Simulation summary

transition-state theory on r2SCAN+rVV10 (no better than guessing on published processes) predicts that the initial uptake of (1-ethyl-1,4-cyclohexadiene)(ethylbenzene)ruthenium after the inhibitor trimethoxy(propyl)silane (100 Pa; a layer with a one-molecule gap in each cell wherever it stays) on Ru(0001) (clean) vs. a-SiO<sub>2</sub> (4.1 OH nm⁻²) (partial pressure of the precursor: 10 Pa) (remark: this method missed its lab check on sticking probabilities; first steps on ideal surfaces, not a film's selectivity; one patch of a glass that a learned potential made; the limits are for a further step that takes 1 s or no time; the reference surface relaxed to a lower form; the slab has a lower form; this approach missed its lab check on selectivity; uptake on Ru(0001) may be too high; uptake on SiO2 is rough) has a lower bound on log10(r<sub>uptake</sub> on Ru(0001) / r<sub>uptake</sub> on SiO<sub>2</sub>) at 150 °C of 0.0, a lower bound on log10(r<sub>uptake</sub> on Ru(0001) / r<sub>uptake</sub> on SiO<sub>2</sub>) at 250 °C of 0.2, a lower bound on log10(r<sub>uptake</sub> on Ru(0001) / r<sub>uptake</sub> on SiO<sub>2</sub>) at 350 °C of 0.9, an upper bound on log10 of the uptake-rate ratio, Ru(0001) to SiO<sub>2</sub>, at 150 °C of 4.4, an upper bound on log10 of the uptake-rate ratio, Ru(0001) to SiO<sub>2</sub>, at 250 °C of 7.4 and an upper bound on log10 of the uptake-rate ratio, Ru(0001) to SiO<sub>2</sub>, at 350 °C of 8.5.